First-principles data

With PBE0, we obtain for Ga_{Cu} in chalcopyrite copper indium telluride (1-in-8 replacement) (remark: doubtful) a total magnetic moment per cell of 0.000 μB. With PBEsol, we obtain for Vac_{Nb}× in barium metaniobate (BaNb₂O₆) (space group C2/m, No. 12) (27-atom supercell) (remark: doubtful: the cell isn't fully relaxed) a total magnetic moment per cell of 1 μB and a largest local spin magnetic moment μ_spin of 0.629 μB.